* CdCoTe₂ (Cm): PET-OMat-S (machine-learned potential) (remark: doubtful) G_Hill 12.93 GPa, polycrystalline Young's modulus (Hill) 34.82 GPa, max. Γ phonon freq. (computed cell) 190.5 cm-1, Voigt-Reuss-Hill Poisson ratio ν_VRH 0.346, longitudinal wave speed c_L in a polycrystal 3.091 km/s, v_t (polycrystal) 1.498 km/s
* AgCuTl2S4 (I-4): HSE03 calculated energy band gap 0.0 eV
* InAlO₃ (R3̄c): PW91 lowest Γ-point phonon frequency excluding acoustic modes (imaginary reported as negative) -114.5 cm-1
* ScAlN₂ (P6̄m2): DFT (LDA) (remark: without LO-TO splitting) top zone-centre optical mode 687 cm-1